Computed values

Formula, System, Theory, Remark, net charge on the attacked W by Bader partitioning [e], Bader effective charge of the departing O atom [e]
glassy WO₃, "reaction W-O + HF → W-F + H-O of one molecule with one W-O bond, at one 1.69 Å bond picked as typical, with the attacked W bonded to 6 O, and the leaving O to 1 W, before the molecule comes", r²SCAN+rVV10, "a learned potential made the glass; its cells are open ones, with large voids", 2.97, -0.80